r2SCAN+rVV10 run on free-standing Hf0.5Zr0.5O2 slab (parent phase: monoclinic P21/c, orientation: (010), cation layers: 6), alternating planes of hafnium and zirconium, subjected to a biaxial strain of +3%, pristine surfaces (remark: not checked against measurements; the k-mesh can miss a band edge) finished: two-surface average ionization energy (IE) = 7.94 eV, electron affinity averaged over both surfaces = 4.04 eV